Calculated properties

a mean-field microkinetic model on r²SCAN+rVV10//rev-vdW-DF2 (worse than guessing on published processes) run on thermal ALD of Ni on Ni(111) from Ni(Me-amd)2, then chd, doses: 10 Pa for 2 s then 100 Pa for 10 s, with 5 s purges, Me-amd: N,N'-dimethylacetamidinate, chd: 1,3-cyclohexadiene (remark: this model missed its lab check; the model has no sink for the precursor's carbon, so any that stays limits growth; no growth of Ni, with solid C favoured; that may be false, as this functional puts deposition too far uphill) finished: net growth per cycle of nickel at a deposition temperature of 200 °C = 0.00 atoms/nm²